We ran r2SCAN meta-GGA on a neutral S-on-Cd antisite (site 2 of 3) in ZnCd3S4 in Cm (32-atom cell) and found that its mean outward shift of the defect site's first shell of neighbours is 0.187 Å and its largest shift of a host atom is 1.585 Å.